* molybdenum cadmium lead boride Mo₄CdPbB₄ [I4̄2m, #121]: r²SCAN net spin moment 0.0 μB/atom
* chromium tantalum oxide CrTa₆O₁₆ [Pm, #6]: r²SCAN net spin moment 0.0 μB/atom
* aluminum zirconium nitride AlZr₃N₂ [P6₃/mmc, #194], (101̄2) facet: r²SCAN surface energy per unit area 1.9 J/m²
* rock salt calcium oxide (100) surface, atoms: relaxed in HSE06, against: Si: r2SCAN+rVV10 ionisation energy I at the semilocal level 4.42 eV, semi-local DFT electron affinity (EA) 0.26 eV [expt.: CaO (Fm-3m): electron affinity 0.8 eV (approximate)]
* Ba₆Ge₅N₂ [Pmmn, #59]: r²SCAN G 23 GPa, Young's modulus E 58 GPa
* barium lead molybdenum oxide Ba₂₃PbMo₈O₄₈ [P1, #1]: r2SCANh net spin moment 0.0 μB/atom
* bismuth sulfide [P3̄c1, #165]: r2SCAN+rVV10 ρ_calc 6.25 g cm⁻³, energy above the convex hull of competing phases 45 meV per atom, cohesive energy per atom 3.27 eV/atom [expt.: Bi2S3 (Pnma): cohesive energy 1393.7 kJ/mol (298.15 K, enthalpy of atomisation at 298 K); Bi2S3 (bismuthinite, Pnma): density 6.78 g/cm³ (natural mineral)]
* beryllium vanadium oxide BeV₂O₆ [P1̄, #2]: r2SCANh net spin moment 0.0 μB/atom